Within r2SCAN+D3(BJ), In2Ga6AsSe7 in P1 (close pair) (remark: doubtful: the reference from which the result counts may be unsound) is found to have a defect pairing energy (negative when pairing is favourable) of -0.610 eV.

Within r2SCAN+SOC, monoclinic Y₈SbB₁₈ in C2/c (far pair) (remark: doubtful: it includes the strain energy of another functional's geometry) is found to have a defect pairing energy (negative when pairing is favourable) of 0.262 eV.

Within SG4, Ir3Rh15Al16Ga2 in C2/m (far pair) (remark: doubtful: it includes the strain energy of another functional's geometry) is found to have a defect pairing energy (negative when pairing is favourable) of 0.003 eV.

BaNb6AgO9 in Cm (close pair) was studied in optPBE-vdW (remark: doubtful: it includes the strain energy of another functional's geometry), where its defect pairing energy (negative when pairing is favourable) equals -0.562 eV.

triclinic Pd₈Al₇Ir in P1 (far pair) was studied in PBEsol (remark: doubtful: the cell, or its vacuum, may be too small for this result), where its defect pairing energy (negative when pairing is favourable) equals -0.296 eV.

monoclinic Zr₆Si₂O₁₅F in Cm (far pair) was studied in r2SCAN+D3(BJ)-ATM (remark: doubtful: the reference from which the result counts may be unsound), where its defect pairing energy (negative when pairing is favourable) equals -0.938 eV.

orthorhombic Sc₄CdGa₁₁ in Amm2 (close pair) was studied in PET-OMAD-S (machine-learned potential), where its defect pairing energy (negative when pairing is favourable) equals 0.001 eV.

monoclinic Mg₄Pd₉AuP₄ in Cm (far pair) was studied in PBEsol (remark: doubtful), where its defect pairing energy (negative when pairing is favourable) equals 0.712 eV.

monoclinic YMg₇C₈N₁₆ in P2/m (far pair) was studied in SevenNet-0 (machine-learned potential) (remark: doubtful: the cell's symmetry or starting geometry may have kept it from a lower structure), where its defect pairing energy (negative when pairing is favourable) equals 0.337 eV.

In2Ga5GeP2As6 in Amm2 (far pair) was studied in r2SCAN+D3(BJ)-ATM (remark: doubtful), where its defect pairing energy (negative when pairing is favourable) equals -0.036 eV.

orthorhombic YTa₇Se₄ in Amm2 (middle pair) was studied in r²SCAN (remark: doubtful: it includes the strain energy of another functional's geometry), where its defect pairing energy (negative when pairing is favourable) equals 0.127 eV.

Within r²SCAN, monoclinic Ba₅CaSi₁₂ in C2/m (far pair) (remark: doubtful: the result may have an error that comes from the set-up or the analysis) is found to have a defect pairing energy (negative when pairing is favourable) of -0.054 eV.

Within PBEsol, monoclinic Ba₄Te₂PS₇ in Cm (middle pair) (remark: doubtful: the reference from which the result counts may be unsound) is found to have a defect pairing energy (negative when pairing is favourable) of -0.856 eV.

tetragonal LaTi₇Ni₄ in I4̄m2 (middle pair) was studied in r2SCAN+SOC (remark: doubtful: it includes the strain energy of another functional's geometry), where its defect pairing energy (negative when pairing is favourable) equals -0.296 eV.

monoclinic Nb₁₂Al₁₃Co in Cm (close pair) was studied in r2SCAN+SOC (remark: doubtful: it includes the strain energy of another functional's geometry), where its defect pairing energy (negative when pairing is favourable) equals 1.000 eV.

rhombohedral Pb₄Sn₄Se₂SbTe₅ in R3m (middle pair) was studied in SCAN+rVV10 (remark: doubtful: it includes the strain energy of another functional's geometry), where its defect pairing energy (negative when pairing is favourable) equals -0.035 eV.

Within r²SCAN, triclinic Mg₂Cd₄Hg₂AsTe₇ in P1 (middle pair) is found to have a defect pairing energy (negative when pairing is favourable) of -0.030 eV.

Within HSE06, tetragonal YSc₆Se₇S in P4̄m2 (middle pair) (remark: doubtful: it includes the strain energy of another functional's geometry) is found to have a defect pairing energy (negative when pairing is favourable) of 0.456 eV.

Mg5PbGe6O18 in P1 (close pair) was studied in PBEsol (remark: doubtful: the reference from which the result counts may be unsound), where its defect pairing energy (negative when pairing is favourable) equals -1.048 eV.

Within r²SCAN, Zr6V5BiC2 in Cm (close pair) (remark: doubtful: the reference from which the result counts may be unsound) is found to have a defect pairing energy (negative when pairing is favourable) of 0.021 eV.

monoclinic Ag₉PdCu₆ in Pm (close pair) was studied in r2SCAN+SOC (remark: doubtful: it includes the strain energy of another functional's geometry), where its defect pairing energy (negative when pairing is favourable) equals 0.141 eV.

Within HISS, Ta2Sn4Pt2PSe15 in P3m1 (far pair) (remark: doubtful: it includes the strain energy of another functional's geometry) is found to have a defect pairing energy (negative when pairing is favourable) of 0.254 eV.

Within HSE06, triclinic As₁₄Au₂Te₁₉ in P1 (far pair) (remark: doubtful: it includes the strain energy of another functional's geometry) is found to have a defect pairing energy (negative when pairing is favourable) of -0.845 eV.

BeSe8 in P1 (far pair) was studied in LDA (remark: doubtful: it includes the strain energy of another functional's geometry), where its defect pairing energy (negative when pairing is favourable) equals -0.691 eV.